Calculated properties

Crystal & Space group & Theory & Formation enthalpy [eV atom⁻¹] \\
\hline
monoclinic Rb$_{3}$Ca$_{2}$RhO$_{6}$ & C2/m & r²SCAN & -1.86 \\
monoclinic Rb$_{3}$Ba$_{2}$RhO$_{6}$ & C2/m & r²SCAN & -1.71 \\
monoclinic Ca$_{2}$RuOsO$_{6}$ & P2$_{1}$/m & r²SCAN & -2.04 \\
cubic Nb$_{3}$Zn & Pm$\bar{3}$n & r²SCAN & -0.02 \\
orthorhombic Y$_{4}$CuGe$_{8}$ & Pmm2 & r²SCAN & -0.64 \\
MnCo3N & Pm-3m & r²SCAN & -0.15 \\
RaCa2(CO3)2F2 & Cmcm & r²SCAN & -2.84 \\
monoclinic Ba$_{2}$CuAsO & P2$_{1}$/m & r²SCAN+rVV10 & -1.62 \\
T′-phase Sm$_{2}$CuO$_{4}$ & - & r²SCAN+U & -2.97 \\
trigonal PbHgTeO$_{6}$ & P$\bar{3}$1c & r²SCAN & -0.86 \\
tetragonal Hf$_{2}$Nb$_{2}$Au & I4/mmm & r²SCAN & -0.27 \\
tetragonal Sc$_{5}$Ga$_{2}$Si & I4/mcm & r²SCAN & -0.62 \\